Simulation summary

Calculations on the reaction ZrCp2* → Zr(Cp)* + (Cp)* on Si-terminated ZrSi2(021) (axes c < a < b) with RPBE//rev-vdW-DF2 (remark: DFT didn't follow the whole path) yield a reaction barrier measured from the adsorbed reactant of 1.11 eV. Calculations on *NH3 → *NH2 + *H on NbSi2(10-12) (Si-terminated) with r²SCAN+rVV10//rev-vdW-DF2 (remark: the same calculation in rev-vdW-DF2 missed its lab check) yield a reaction barrier measured from the adsorbed reactant of 1.02 eV and a saddle-point energy with respect to the gaseous reactant of 0.04 eV. Calculations on the reaction SiH3SiHSiH3* → SiH3SiH* + SiH3* on Si-terminated C49-TiSi2(021) (axes a < c < b) with RPBE//rev-vdW-DF2 (remark: the saddle has no imaginary mode on a rigid slab) yield a reaction barrier measured from the adsorbed reactant of 0.42 eV. Calculations on Al–ligand bond scission on Al-terminated Al3Ti(110) (Al(N(CH3)2)(C2H5)* → Al(C2H5)* + N(CH3)2*) with r²SCAN+rVV10//rev-vdW-DF2 (remark: the same calculation in rev-vdW-DF2 missed its lab check) yield a reaction barrier measured from the adsorbed reactant of 0.85 eV. With RPBE//rev-vdW-DF2, we obtain for scission of surface-bound Al(CH2CHCH2)(C2H5) into surface-bound Al(C2H5) and CH2CHCH2 on the Al/Co termination of CoAl(110) a reaction barrier measured from the adsorbed reactant of 0.26 eV. Calculations on the elementary step BH2Cl* + * → BH2* + Cl* on Co(0001) with rev-vdW-DF2 (remark: this method missed its lab check) yield a reaction barrier measured from the adsorbed reactant of 0.24 eV and a saddle-point energy with respect to the gaseous reactant of -1.78 eV. With r²SCAN+rVV10//rev-vdW-DF2, we obtain for dissociation of adsorbed cyclo[CCH(O)CHCHCH] into cyclo[CCCH(O)CHCH]* and H* on Ru(10-15) (remark: the same calculation in rev-vdW-DF2 missed its lab check) a reaction barrier measured from the adsorbed reactant of 0.53 eV. Calculations on the elementary step CFO* + * → CO* + F* on W(110) with optB88-vdW//rev-vdW-DF2 (remark: the same calculation in rev-vdW-DF2 missed its lab check) yield a reaction barrier measured from the adsorbed reactant of 0.25 eV. Calculations on the reaction Ti(Cp)* → Ti* + (Cp)* on Si-terminated TiSi(210) (axes b < c < a) with optB88-vdW//rev-vdW-DF2 (remark: the same calculation in rev-vdW-DF2 missed its lab check; DFT didn't follow the whole path) yield a reaction barrier measured from the adsorbed reactant of 1.82 eV. With optB88-vdW//rev-vdW-DF2, we obtain for the reaction CHCHCHC* → CCHCHC* + H* on Al/Ni-terminated NiAl(110) (remark: the same calculation in rev-vdW-DF2 missed its lab check) a reaction barrier measured from the adsorbed reactant of 0.86 eV. With optB88-vdW//rev-vdW-DF2, we obtain for dissociation of adsorbed cyclo[CH(O)CHCHCHCHCH] into cyclo[CCHCHCH(O)CHCH]* and H* on Mo(110) (remark: the same calculation in rev-vdW-DF2 missed its lab check) a reaction barrier measured from the adsorbed reactant of 1.10 eV. Calculations on the bond scission of adsorbed CH2NC that gives CH2* and CN* on the Si-terminated (111) surface of CoSi2 with RPBE//rev-vdW-DF2 yield a reaction barrier measured from the adsorbed reactant of 1.05 eV. Calculations on the reaction Rh(acac)3* → Rh(CH3C(O)CHC(CH2)O)(acac)2* + H* on Rh(111) precovered with 7.6 H per nm² (1.57 nm² cell, acac: acetylacetonate) with r²SCAN+rVV10//rev-vdW-DF2 (remark: the same calculation in rev-vdW-DF2 missed its lab check on clean surfaces' barriers; the slab's lower magnetic state isn't used) yield a reaction barrier measured from the adsorbed reactant of 0.56 eV and a change in transition-state energy from the clean surface, with both energies relative to the gas of 0.43 eV. With r²SCAN+rVV10//rev-vdW-DF2, we obtain for the reaction CH3C(CH)NC(CH3)(O)NC(CH2)CH2* → CH3C(CH)NC(CH3)NC(CH2)CH2* + O* on Cu(111) (remark: the same calculation in rev-vdW-DF2 missed its lab check) a reaction barrier measured from the adsorbed reactant of 0.36 eV. Calculations on the reaction CH2CNHC* → CH2CNC* + H* on Ni(111) with optB88-vdW//rev-vdW-DF2 (remark: the same calculation in rev-vdW-DF2 missed its lab check) yield a reaction barrier measured from the adsorbed reactant of 1.21 eV. With optB88-vdW//rev-vdW-DF2, we obtain for the reaction HN(CH3)2* → N(CH3)2* + H* on Si-terminated tetragonal MoSi2(112) precovered with 14.5 Si per nm² (1.24 nm² cell) (remark: the same calculation in rev-vdW-DF2 missed its lab check on clean surfaces' barriers; the surface itself rearranges; the layer rearranges into a higher form than its reference, and a lower one may exist; the layer is metastable) a reaction barrier measured from the adsorbed reactant of 0.78 eV. Calculations on the reaction Ir(C2H4)2(Cp)* → Ir(C2H4)(Cp)* + C2H4* on Al/Ir-terminated IrAl(110) with r²SCAN+rVV10//rev-vdW-DF2 (remark: the same calculation in rev-vdW-DF2 missed its lab check; only an estimate, as no saddle converged) yield a reaction barrier measured from the adsorbed reactant of 2.11 eV and a saddle-point energy with respect to the gaseous reactant of 1.27 eV. Calculations on cyclo[C(CH2CH3)(SiI2)CHCHCHCH]* + * → cyclo[C(CH2CH3)(SiI)CHCHCHCH]* + I* on NiSi(111) (Ni/Si-terminated) with r²SCAN+rVV10//rev-vdW-DF2 (remark: the same calculation in rev-vdW-DF2 missed its lab check) yield a reaction barrier measured from the adsorbed reactant of 0.15 eV. Calculations on the reaction H2* → 2 H* on Si-terminated tetragonal WSi2(112) with optB88-vdW//rev-vdW-DF2 (remark: the same calculation in rev-vdW-DF2 missed its lab check) yield a reaction barrier measured from the adsorbed reactant of 0.72 eV and a saddle-point energy with respect to the gaseous reactant of 0.64 eV. Calculations on CH_ad → C_ad + H_ad on Al/Rh-terminated RhAl(110) with RPBE//rev-vdW-DF2 yield a reaction barrier measured from the adsorbed reactant of 1.61 eV. With optB88-vdW//rev-vdW-DF2, we obtain for *CH3CH2C → *CH3CHC + *H on RuAl(100) (Al-terminated) (remark: the same calculation in rev-vdW-DF2 missed its lab check) a reaction barrier measured from the adsorbed reactant of 0.55 eV. With RPBE//rev-vdW-DF2, we obtain for the dissociation step Mo(NH)Cl(ad) → MoCl(ad) + NH(ad) on β-Mo2N(001) with mixed Mo/N termination a reaction barrier measured from the adsorbed reactant of 1.21 eV. With RPBE//rev-vdW-DF2, we obtain for dissociation of adsorbed HCN into adsorbed CN and an adsorbed H atom on Si-terminated MnP-type RhSi(011) (axes b < a < c) a reaction barrier measured from the adsorbed reactant of 1.01 eV and a saddle-point energy with respect to the gaseous reactant of 0.53 eV. Calculations on the CHNH* → HCN* + H* step on the Al-terminated γ-TiAl(110) slab with optB88-vdW//rev-vdW-DF2 (remark: the same calculation in rev-vdW-DF2 missed its lab check) yield a reaction barrier measured from the adsorbed reactant of 0.45 eV.